Computed values

B3PW91 run on Sc3Al2N5 [I4/mmm, tetragonal] finished: theoretical band gap = 1.74 eV